{"formula": "TiMoS2Se2", "sg": "P3m1, #156", "case": "substitutional arsenic impurity at the sulfur site (next to 3 Mo), 1 of 8 replaced", "xc": "DFT (LDA)", "density of states N(E) averaged over approximately EF ± 0.4 eV [states/eV per atom]": 0.443}
{"formula": "(001) In surface", "sg": "Cmce, #64", "case": "t_film = 5.1 Å", "xc": "PBE+D3(BJ)", "remark": "doubtful: it includes the strain energy of another functional's geometry", "surface energy per unit area [J m⁻²]": 0.57, "lab value": "In (phase not stated): mean surface energy = 0.674 J/m² (high temperature, printed temperature unit doubtful)"}
{"formula": "(11-20) InBP2 surface", "sg": "P3m1, #156", "case": "t_film = 7.3 Å", "xc": "DFT (LDA)", "ionization potential [eV]": 5.07}
{"formula": "(111) TiGa3 surface", "sg": "Pm-3m, #221", "case": "t_film = 9.1 Å", "xc": "WC", "work function φ [eV]": 4.33}